Computed values

1. rhombohedral K$_{4}$HgAs$_{2}$ in #166: an independent-particle absorption spectrum (r2SCAN, shifted to HSE06's gap) (remark: by direct transitions alone, 0.68 eV above the indirect gap) photon energy at α = 1 × 10⁴ cm⁻¹ 2.05 eV
2. tetragonal K$_{2}$BaSnTe$_{4}$ in #121: r2SCAN+rVV10 with independent particles and HSE06's gap, where absorption reaches 1 per μm (remark: 0.71 eV above the gap) photon energy at α = 1 × 10⁴ cm⁻¹ 2.27 eV
3. tetragonal Ti$_{2}$Ir$_{2}$ZnSn$_{2}$ in #122: an independent-particle absorption spectrum (r2SCAN, shifted to HSE06's gap) (remark: by direct transitions alone, 0.13 eV above the indirect gap) photon energy at α = 1 × 10⁴ cm⁻¹ 1.36 eV
4. γ-gallium selenide: an independent-particle absorption spectrum (r2SCAN, shifted to HSE06's gap) photon energy at α = 1 × 10⁴ cm⁻¹ 2.25 eV, ε$_{∞}$ (IPA) 6.79, difference in optical absorption threshold between polarizations 1.12 eV, computed optical absorption edge minus bandgap 0.27 eV; vs observed: GaSe (phase not stated): electronic permittivity 7.443 (high frequency)
5. triclinic BaUO$_{2}$F$_{4}$ in #2: an independent-particle absorption spectrum (r2SCAN, shifted to HSE06's gap) photon energy at α = 1 × 10⁴ cm⁻¹ 5.16 eV, ε$_{∞}$ (IPA) 2.84, constringence 57.2, computed optical absorption edge minus bandgap 0.18 eV
6. tetragonal LaCdAsO in #129: r2SCAN with independent particles and r2SCAN's gap, where absorption reaches 1 per μm photon energy at α = 1 × 10⁴ cm⁻¹ 1.66 eV
7. claudetite II (arsenic trioxide): r2SCAN with independent particles and G0W0's gap, where absorption reaches 1 per μm (remark: by direct transitions alone, 0.19 eV above the indirect gap) photon energy at α = 1 × 10⁴ cm⁻¹ 6.41 eV
8. YInSe2 in R-3m: r2SCAN with independent particles and rev-vdW-DF2's gap, where absorption reaches 1 per μm (remark: by direct transitions alone, 0.95 eV above the indirect gap) photon energy at α = 1 × 10⁴ cm⁻¹ 1.62 eV
9. tetragonal Cu$_{2}$UO$_{2}$Cl$_{4}$ in #87: an independent-particle absorption spectrum (r2SCAN+D4, shifted to HSE06's gap) (remark: by direct transitions alone, 0.03 eV above the indirect gap) photon energy at α = 1 × 10⁴ cm⁻¹ 2.48 eV
10. orthorhombic Sr$_{5}$Hg$_{7}$Ti$_{12}$O$_{36}$ in #71: r2SCAN with independent particles and HSE06's gap, where absorption reaches 1 per μm photon energy at α = 1 × 10⁴ cm⁻¹ 3.24 eV
11. monoclinic AlTh$_{2}$TaO$_{8}$ in #3: an independent-particle absorption spectrum (r2SCAN, shifted to HSE06's gap) (remark: by direct transitions alone, 0.09 eV above the indirect gap) photon energy at α = 1 × 10⁴ cm⁻¹ 5.65 eV
12. rhombohedral Na$_{4}$SrP$_{2}$ in #166: r2SCAN+rVV10 with independent particles and r2SCAN+rVV10's gap, where absorption reaches 1 per μm photon energy at α = 1 × 10⁴ cm⁻¹ 1.48 eV